Computed values

At the r2SCAN+rVV10 level, a free-standing (010) film of 6 cation layers cut from monoclinic (P21/c) Hf0.5Zr0.5O2 (Hf and Zr in alternate planes, with 1 HF taken up on each face per 27 Å² cell) (remark: not checked against measurements; sensitive to the arrangement of H) shows a magnitude of the difference between its faces' vacuum levels of 0.00 eV and a change in ionisation energy from the bare film (from the bulk band edge, mean of both faces) of -0.32 eV.
At the PBEsol on r2SCAN+rVV10 geometries level, a freestanding (001)-oriented monoclinic HfO2 (P21/c) thin film with a thickness of 6 cation layers (adsorbate density 1 HF/26 Å² on each face) (remark: not checked against measurements; sensitive to the arrangement of H) shows a magnitude of the difference between its faces' vacuum levels of 0.00 eV.